## PbVO₂ [R3̄m], uniaxial strain ∥ [112̄0]: +1%
BEEF-vdW results
total magnetic moment per atom: 0.45 Bohr magnetons per atom

## NiMg₃O₄ [Pm3̄m], uniaxial strain ∥ [110]: +1.5%
r2SCAN meta-GGA results
total magnetic moment per atom: 0.00 Bohr magnetons per atom

## TaCoO₃ [R3̄], cell parameters taken from CoVO₃
DFT (PBEsol) results
total magnetic moment per atom: 0.40 Bohr magnetons per atom

## NiFe₅ [P4/mmm], ε = +3% along [001], all other strain components zero
r2SCAN meta-GGA results
remark: not the ground state
total magnetic moment per atom: 2.43 Bohr magnetons per atom